DD-r2SCAN gives the Si_Hf defect in ordered Hf0.5Zr0.5O2 (space group Pc) (net spin 1 μB at charge +1 and 0 μB at charge 0) (remark: it has rearranged away from the named sites; such values missed their lab check) a vertical emission energy if radiative (electron capture at charge +1) of 3.28 eV. HSE06 predicts that the N_O defect in hexagonal La2O3 (net spin 2 μB at charge +3 and 1 μB at charge +2) (remark: one charge is never the lowest (negative U); the host also self-traps holes; such energies were too low in their lab check) has a vertical emission energy if radiative (hole capture at charge +2) of 0.28 eV and a vertical photoionization energy (hole release from charge +3) of 2.89 eV. r2SCAN predicts that the Vac_La defect in rhombohedral LaAlO3 (net spin 1 μB at charge -2 and 0 μB at charge -3) (remark: depends on the cell's size; such energies were too low in their lab check) has a vertical emission energy if radiative (electron capture at charge -2) of 3.76 eV and a vertical photoionization energy (hole release from charge -2) of 0.63 eV. r2SCAN gives Ni on Zr's site in monoclinic ZrO2 (space group P21/c) (net spin 1 μB at charge +1 and 2 μB at charge 0) (remark: the same atoms are lower as another defect; the spin is unsure; a lower electronic state was found; such energies were too low in their lab check) a vertical emission energy if radiative (electron capture at charge +1) of 2.60 eV.